First-principles data

| Formula | System | Functional | Remark | Result |
|---|---|---|---|---|
| bare Ru(0001) | surface Ru atom (bonded to 9 Ru, and to O of the adsorbate; 0.1 Å above the adsorbate-free surface's top heavy atom) beside intact adsorbed SiMe3(OMe), coverage 0.99 per nm² | r²SCAN ΔSCF on r²SCAN+rVV10 geometries | its lab check passed, but had no case like this | Ru 3d5/2 core-level binding energy relative to EF (calibrated against one experimental peak) 279.76 eV; Ru 3d5/2 relative binding energy (substrate line set to zero) -0.23 eV; Ru 3d5/2 CLS in the initial-state approximation, relative to the substrate peak -0.17 eV; final-state component of the Ru 3d5/2 CLS (referenced to the substrate line) -0.06 eV |
| pristine RuAl(110) | surface Ru atom (bonded to H, 6 Al and 4 Ru, and to Al of the adsorbate; 0.1 Å above the adsorbate-free surface's top heavy atom) beside reacted AlHMe2 (split into C2H6Al (on Ru) and H (on Ru)), adsorbed at a surface density of 1.00 × 10¹⁴ per cm² | PBEsol ΔSCF on r²SCAN+rVV10 geometries | its lab check passed, but had no case like this; its calibration, in a metal, may not carry over; other products may be lower | Ru 3d5/2 core-level binding energy relative to EF (calibrated against one experimental peak) 278.75 eV |